Simulation summary

At the r2SCAN level, NiPtSi2(0 1 0) (#26) (17.3 Å thick film) shows an average distance from each atom to its closest neighbor of 2.317 Å, a distance between the top and bottom atomic planes of the slab of 16.16 Å and a shortest interatomic distance d_min of 2.265 Å.
At the PBEsol level, hcp Cd(0001) (7.9 Å thick film) shows an electron work function of 4.1 eV. Measurements on Cd (P63/mmc) find a work function of 4 eV (photoelectric).
At the PBE level, NiPdSeTe(11-20) (#156) (7.9 Å thick film) shows an average distance from each atom to its closest neighbor of 2.474 Å, a distance between the top and bottom atomic planes of the slab of 6.287 Å and a shortest interatomic distance d_min of 2.338 Å.
At the LDA+SOC level, AcH2(1 1 1) (#225) (13.5 Å thick film) shows a near-Fermi-level density of states (DOS, window half-width ≈ 0.2 eV) of 0.336 states/eV per atom.
According to PBE+D3, a neutral Te vacancy in Al2TeSe (R3m) (28-atom cell, from the pure elements) (remark: doubtful: it includes the strain energy of another functional's geometry) has a formation energy E_f of 1.7 eV.
At the PBEsol level, BiF4Rb (#166) shows a cell length a of 4.160 Å, a cell length c of 21.81 Å, a crystal density of 5.644 g/cm³, an average distance from each atom to its closest neighbor of 2.394 Å and a Rb–neighbour distance averaged over the 6 closest atoms of 2.782 Å. As measured, BiF4Rb (Fm-3m) has a density of 6.3 g/cm³.
At the PBEsol+D3(BJ) level, a nanosheet of SeSnTe (#156) (2-layer-thick film) (remark: doubtful) shows an electron work function of 4.9 eV.
At the r2SCAN+D3(BJ) level, Bi2InSbTe6 (Pm) shows a calculated bandgap of 0.4 eV.